Formula  Space group  Case  Theory  Remark  Result
CaO  Fm-3m  (211) surface, 15.6 Å slab, relaxed in the 1×1 cell, cut between atomic planes 0.98 Å apart, with Ca and O outermost on both sides  r2SCAN  on a k-mesh that may miss the band edges  calculated energy gap of the slab with surface states taken into account 1.27 eV
amorphous Al2O3 with surface OH, after rearrangement  -  recoil ejection of H from the surface, momentum imparted along the outward normal to the topmost atom, H, held to the surface by 1 H-O bond, 1.11 nm² surface cell at 0 K  r2SCAN  a learned potential made the glass; on a coarse k-mesh that may miss the band edges  calculated energy gap of the slab prior to the recoil event 4.21 eV
initially bare diamond(100), with symmetric dimers (2×1), then modified (added F: 15.8 per nm²)  -  recoil ejection of F from the surface, momentum imparted along the outward normal to the topmost atom, F, held to the surface by 1 F-C bond, 1.01 nm² surface cell at 0 K  r2SCAN  on a coarse k-mesh that may miss the band edges  calculated energy gap of the slab prior to the recoil event 4.96 eV
Si(110), with one H on each top Si atom, then modified (added HCl: 2.4 per nm²)  -  recoil ejection of Cl from the surface, kick along the outward normal to the Cl atom, which has 1 Cl-Si bond to the surface and lies 1.01 Å below the highest atom, 1.25 nm² cell at 0 K  r2SCAN  on a coarse k-mesh that may miss the band edges  calculated energy gap of the slab prior to the recoil event 2.17 eV
initially bare monoclinic HfO2(-111), then modified (added HBr: 0.8 per nm²)  -  recoil ejection of HfBr from the surface, kick along the outward normal to the group HfBr as a whole with ligands that it shared with its neighbours, which has 6 Hf-O and 2 Br-Hf bonds to the surface and whose Hf lies 2.03 Å below the highest atom, 1.31 nm² cell at 0 K  r2SCAN  on a coarse k-mesh that may miss the band edges  calculated energy gap of the slab prior to the recoil event 4.41 eV
Si0.5Ge0.5(100)-(2 × 1) with singly H-capped dimer atoms and 6.5 × 10¹⁴ cm⁻² of added O  -  recoil ejection of O from the surface, out-of-plane outward kick to O, surface bonds 1 O-Ge and 1 O-Si, 1.23 Å below the highest atom, 1.22 nm² cell, T 0 K  r2SCAN  on a coarse k-mesh that may miss the band edges  calculated energy gap of the slab prior to the recoil event 1.89 eV